Calculated properties

Formula & Case & Functional & Remark & Result \\
\hline
non-crystalline SiO2 with 4.1 surface OH groups per square nanometer & reaction O-H* + HfCl4 → O-HfCl3* + HCl at a full inhibitor layer of trimethoxy(phenyl)silane (bound by SiPh(OMe)3 + H* → SiC8H11O2* + CH4O; 2.1 per nm²), less one molecule per cell,, 1.45 nm² surface unit cell, gas-phase pressure of 10 Pa & transition-state theory on r2SCAN+rVV10 & not checked against measurements; one patch of a glass that a learned potential made; the reference layer relaxed to a lower form; the slab has a lower form; with estimated vibrations & log10 of the site-normalised net rate (s⁻¹) at 150 °C, parallel reactions not considered 4.2; log10 of the site-normalised net rate (s⁻¹) at 250 °C, parallel reactions not considered 4.1; log10 of the site-normalised net rate (s⁻¹) at 350 °C, parallel reactions not considered 4.1 \\
non-crystalline Al2O3 with 7.2 surface OH groups per square nanometer & reaction [C6H6N]* + Mo(PhEt)2 → [C6H6N]Mo(PhEt)* + PhEt (Mo(PhEt)2 = bis(ethylbenzene)molybdenum) at a full inhibitor layer of aniline (bound by aniline + OH* → C6H6N* + H2O; 4.5 per nm²), 1.11 nm² surface unit cell, gas-phase pressure of 10 Pa & transition-state theory on optB88-vdW//r2SCAN+rVV10 & not checked against measurements; crowded by its periodic images; from a constrained structure, not a true saddle; one patch of a glass that a learned potential made; the slab has a lower form; with estimated vibrations & log10 of the site-normalised net rate (s⁻¹) at 150 °C, parallel reactions not considered -41.6; log10 of the site-normalised net rate (s⁻¹) at 250 °C, parallel reactions not considered -34.1; log10 of the site-normalised net rate (s⁻¹) at 350 °C, parallel reactions not considered -29.0 \\
amorphous Si3N4 with surface densities of 4.3 NH2 and 4.3 NH per nm² & reaction N-H* + Ru(EtCp)2 → N-Ru(EtCp)* + EtCpH (Ru(EtCp)2 = bis(ethylcyclopentadienyl)ruthenium) at a full inhibitor layer of pivalic acid (bound by tBuCOOH + NH2* → C5H9O2* + NH3; 3.4 per nm²), 1.16 nm² surface unit cell, gas-phase pressure of 10 Pa & transition-state theory on rev-vdW-DF2//r2SCAN+rVV10 & not checked against measurements; a structure isn't fully relaxed; from a constrained structure, not a true saddle; its edge-sharing tetrahedra may be unusually reactive; one patch of a glass that a learned potential made; the final products' energy is unknown; the slab has a lower form; with estimated vibrations & log10 of the site-normalised net rate (s⁻¹) at 150 °C, parallel reactions not considered -111.6; log10 of the site-normalised net rate (s⁻¹) at 250 °C, parallel reactions not considered -90.5; log10 of the site-normalised net rate (s⁻¹) at 350 °C, parallel reactions not considered -76.2 \\
bare (0001) face of ruthenium & reaction Ru(EtCp)2 → C14H17Ru* + H* (by C-H scission; Ru(EtCp)2 = bis(ethylcyclopentadienyl)ruthenium) at a full inhibitor layer of hexafluoroacetylacetone (enol) (bound by Hhfac → C5HO2F6* + ½ H2; 2.5 per nm²), less one molecule per cell,, 1.57 nm² surface unit cell, gas-phase pressure of 10 Pa & transition-state theory on rev-vdW-DF2//r2SCAN+rVV10 & not checked against measurements; assumes that the H is carried off; with estimated vibrations & log10 of the site-normalised net rate (s⁻¹) at 150 °C, parallel reactions not considered 4.2; log10 of the site-normalised net rate (s⁻¹) at 250 °C, parallel reactions not considered 4.1; log10 of the site-normalised net rate (s⁻¹) at 350 °C, parallel reactions not considered 4.1 \\
bare (111) face of copper & reaction Ru(EtCp)2 → C14H17Ru* + H* (by C-H scission; Ru(EtCp)2 = bis(ethylcyclopentadienyl)ruthenium) at a full inhibitor layer of ethanol (bound by EtOH → C2H5O* + ½ H2; 4.7 per nm²), 1.48 nm² surface unit cell, gas-phase pressure of 10 Pa & transition-state theory on r2SCAN+rVV10 & not checked against measurements; an unconfirmed saddle; assumes that the H is carried off; the inhibitors move aside, over an unknown barrier; with estimated vibrations & log10 of the site-normalised net rate (s⁻¹) at 150 °C, parallel reactions not considered -11.4; log10 of the site-normalised net rate (s⁻¹) at 250 °C, parallel reactions not considered -9.4; log10 of the site-normalised net rate (s⁻¹) at 350 °C, parallel reactions not considered -7.9 \\
O-terminated TiN(111) with 1 ML O on the sites of the next N layer and H on 1/3 of the O atoms & reaction Ru(chd)(CO)3 → Ru(chd)(CO)2* + CO (Ru(chd)(CO)3 = tricarbonyl(1,3-cyclohexadiene)ruthenium), 0.93 nm² surface unit cell, gas-phase pressure of 10 Pa & transition-state theory on r2SCAN+rVV10 & this method missed its lab check on sticking probabilities & log10 of the site-normalised net rate (s⁻¹) at 150 °C, parallel reactions not considered -10.3; log10 of the site-normalised net rate (s⁻¹) at 250 °C, parallel reactions not considered -8.3; log10 of the site-normalised net rate (s⁻¹) at 350 °C, parallel reactions not considered -6.9; log10 of the site-normalised net rate (s⁻¹) at 450 °C, parallel reactions not considered -5.8 \\
bare W(110) & reaction [CH3O3S]* + Mo(CO)6 → [CH3O3S]Mo(CO)5* + CO at a full inhibitor layer of methanesulfonic acid (bound by MeSO3H → CH3SO3* + ½ H2; 6.1 per nm²), less one molecule per cell,, 1.48 nm² cell, gas at 10 Pa & transition-state theory on optB88-vdW//r2SCAN+rVV10 & not checked against measurements; with estimated vibrations & log10 of the site-normalised net rate (s⁻¹) at 150 °C, parallel reactions not considered -12.3; log10 of the site-normalised net rate (s⁻¹) at 250 °C, parallel reactions not considered -10.5; log10 of the site-normalised net rate (s⁻¹) at 350 °C, parallel reactions not considered -9.2 \\
non-crystalline HfO2 with 6.7 surface OH groups per square nanometer & reaction Hf(NEtMe)4 → HfC12H32N4(H)* (in which the surface's O-H bond parts, with what it took from the surface in brackets; Hf(NEtMe)4 = tetrakis(ethylmethylamido)hafnium) at a full inhibitor layer of butylphosphonic acid (bound by BuPO3H2 + OH* → PC4H10O3* + H2O; 3.3 per nm²), 1.19 nm² surface unit cell, gas-phase pressure of 10 Pa & transition-state theory on ωB97M-V//r2SCAN+rVV10 & not checked against measurements; an unconfirmed saddle; one patch of a glass that a learned potential made; the product can fall back, so it assumes a further step that takes 1 s; with estimated vibrations & log10 of the site-normalised net rate (s⁻¹) at 150 °C, parallel reactions not considered -19.0; log10 of the site-normalised net rate (s⁻¹) at 250 °C, parallel reactions not considered -19.2; log10 of the site-normalised net rate (s⁻¹) at 350 °C, parallel reactions not considered -19.4 \\